Simulation summary

Hf2ZrS6 (space group C2/m), +1.5% biaxial strain in the (001) plane
functional: PBE+D3(BJ)
remark: doubtful
electron effective mass: 0.66 m_e

ordered ZnS0.5Se0.5 (space group P3m1, No. 156), -3% biaxial strain in the (0001) plane
functional: PBE+D3
electron effective mass: 0.14 m_e

ordered Ba0.5Ca0.5SnO3 (space group I-42m, No. 121)
functional: DFT (PBEsol)
electron effective mass: 0.29 m_e

GaScYN3 (space group Pm, No. 6)
functional: DFT (PBE)
electron effective mass: 0.39 m_e

NbAlLu4O10 (space group Cc, No. 9), -3.6% biaxial strain in the (100) plane
functional: r2SCAN meta-GGA
remark: doubtful
electron effective mass: 4.64 m_e

elpasolite Cs2LiYCl6 (space group Fm-3m), +1% uniaxial strain along [110]
functional: r2SCAN meta-GGA
electron effective mass: 1.42 m_e

24R-SiC (space group R3m), +1.2% shear strain between [0001] and [1-100]
functional: GFN1-xTB (tight binding)
remark: doubtful
electron effective mass: 0.60 m_e
expt.: unstrained SiC (phase not stated): electron mass 0.6 m_e (mean value)

ordered Mo0.25W0.75S2 (space group Imm2, No. 44), -1% biaxial strain in the (010) plane
functional: PBE+D3(BJ)
remark: doubtful
electron effective mass: 0.51 m_e